Task: estimate the HSE06 result for a (101̄0) slab of Al₂MgB₆ (t_film ≈ 14 Å, surface ∥ parent {11-20}_hex, In replacing the outermost Al).
Answer: electronic DOS in a window of about ±0.2 eV centered on the Fermi energy 0.131 states/eV per atom